First-principles data

We ran DFT (r2SCAN) on La2Au4Zn3Ge (P-4m2) and found that its computed electronic band gap E_g with SOC included is 0.00 eV.

When triclinic LiC5H3O2N4·2H2O (P1, no. 1) is calculated with r²SCAN+rVV10, the average Bader volume per Li atom is 3.1 Å³, the average Bader volume per C atom is 6.8 Å³, the average Bader volume per O atom is 17.9 Å³, the average Bader volume per N atom is 14.9 Å³ and the average Bader volume per H atom is 2.6 Å³.

We ran r²SCAN shifted to the HSE06 gap on monoclinic TlC3ON3 (C2/c, no. 15) and found that its 589 nm refractive index for polarization 61° off the c-axis is 1.94, its index of refraction for b-polarized light (589 nm) is 2.00 and its refractive index at 589 nm in a direction 21° from the a axis is 2.11.

When the 121Sb Mössbauer spectrum of hexagonal Hf4C2SbS (P-6m2, no. 187) is calculated with DFT (r2SCAN), the Sb isomer shift relative to InSb is 0.55 mm/s, the Sb quadrupole interaction eQV_zz is 6.45 mm/s, the EFG V_zz (Sb) is -14.7 ×10²¹ V/m² and the Sb-site field-gradient asymmetry parameter is 0.00.

We ran r²SCAN+rVV10 on (NH4)2PuCl6 (Fm-3m) and found that its average net Bader charge per N atom is -1.14 e, its average net Bader charge per H atom is 0.50 e, its average net Bader charge per Pu atom is 2.18 e and its average net Bader charge per Cl atom is -0.65 e.

We ran hybrid DFT (HSE06) on orthorhombic Ag4AuBi (Pmma, no. 51) and found that its computed electronic band gap is 0.00 eV.

We ran r²SCAN+rVV10 shifted to the HSE06 gap on monoclinic Tl3LaTm2Se6 (C2/m, no. 12) (remark: 4f levels left out) and found that its computed energy difference ΔE (absorption onset minus band gap) is 1.03 eV, its photon energy hν at the 10 per micron onset of direct absorption is 3.33 eV, its direct absorption coefficient at 589 nm is 0.069 per μm and its ideal solar cell efficiency η (thickness L = 0.5 μm, direct absorption) is 5.6 %.

When monoclinic LaAg2Sn2 (P21/m, no. 11) is calculated with DFT (r2SCAN), the intraband plasma frequency is 3.39 eV, the Fermi velocity v_F (rms) is 5.00 ×10⁵ m/s, the ρλ is 23.0 ×10⁻¹⁶ Ω m², the minimum plasma frequency is 2.93 eV, the plasma frequency along the direction where it is highest is 3.69 eV and the resistivity–mean free path product along the best axis is 20.2 ×10⁻¹⁶ Ω m².

We ran DFT (r2SCAN) on cubic La12Ni6Ga (Im-3, no. 204) and found that its La 5d orbital occupancy per atom is 2.3, its occupied La 5d band center relative to the Fermi level is -1.63 eV, its La 4f orbital occupancy per atom is 0.2, its occupied La 4f band center relative to the Fermi level is -1.45 eV, its Ni 3d orbital occupancy per atom is 8.8 and its occupied Ni 3d band center relative to the Fermi level is -2.15 eV.

We ran r²SCAN+rVV10 shifted to the HSE06 gap on monoclinic AgInI2 (C2/m, no. 12) and found that its 589 nm refractive index for polarization 13° off the c-axis is 2.59, its index of refraction for b-polarized light (589 nm) is 2.70 and its refractive index at 589 nm in a direction 17° from the a axis is 2.83.

When orthorhombic HfFeB2 (Pnma, no. 62) is calculated with DFT (r2SCAN), the Hf 5d orbital occupancy per atom is 3.0, the occupied Hf 5d band center relative to the Fermi level is -3.33 eV, the Fe 3d orbital occupancy per atom is 6.7, the occupied Fe 3d band center relative to the Fermi level is -2.88 eV, the B 2p orbital occupancy per atom is 2.7 and the occupied B 2p band center relative to the Fermi level is -4.58 eV.

We ran r²SCAN shifted to the HSE06 gap + SOC on rhombohedral Li6BiSb (R-3m, no. 166) and found that its refractive index at 589 nm (E ⊥ c) is 3.87 and its refractive index along the c axis at 589 nm is 3.83.